Formula & Space group & Method & Result \\
\hline
La-Rh-In compound La$_{3}$Rh$_{2}$In$_{3}$ & C2/m & r²SCAN & unscreened plasma frequency 2.9 eV; RMS Fermi speed 0.41 ×10⁶ m/s; N(E$_{F}$) for both spins 0.49 per eV per atom; dimensionless electron–phonon coupling (EPC) strength λ 0.46; transport e-ph coupling strength (λ$_{tr}$) 0.47; energy below which phonons contribute 50% of the transport coupling constant λ$_{tr}$ 9.2 meV \\
Ir-Sn compound IrSn$_{2}$ & Fm$\bar{3}$m & r²SCAN & electron-phonon resistivity at 300 K 15.0 μΩ-cm \\
yttrium rhodium silicide YRh$_{2}$Si & P6$_{3}$/mmc & r²SCAN & temperature coefficient of resistivity at 300 K 0.37 % per K; specific electrical resistance at 77 K 5.8 μΩ-cm; lowest 8 nm nanowire resistivity among the three axes at 300 K 21 μΩ-cm; current-weighted electron mean free path at 300 K 7.5 nm; transport relaxation time τ$_{tr}$ (Drude model, 300 K) 14 fs; electronic thermal conductivity from the Wiedemann–Franz law at 300 K 20 W/(m·K) \\
strontium lead fluoride Sr$_{2}$PbF$_{6}$ & Immm & r²SCAN & Sr a-axis RMS displacement at 298 K 0.085 Å; square root of the b-axis mean-square displacement of Sr at 298 K 0.085 Å; u$_{rms}$ of Sr along c at 298 K 0.086 Å; Pb a-axis RMS displacement at 298 K 0.091 Å; square root of the b-axis mean-square displacement of Pb at 298 K 0.091 Å; u$_{rms}$ of Pb along c at 298 K 0.091 Å \\